First-principles data

La₂YbSb₄ in #115 was studied in PBEsol, where its Hubbard-I f-to-conduction-band excitation energy equals 0.7 eV. Within PBEsol, YbAs2O4Cl in P21/c is found to have a Hubbard-I f-to-conduction-band excitation energy of 7.8 eV. LaEuO₃ in #156 was studied in PBEsol, where its Hubbard-I f-to-conduction-band excitation energy equals 8.0 eV. Ce₂Au₂ZnGe in #26 was studied in PBEsol, where its Hubbard-I f-to-conduction-band excitation energy equals 1.8 eV.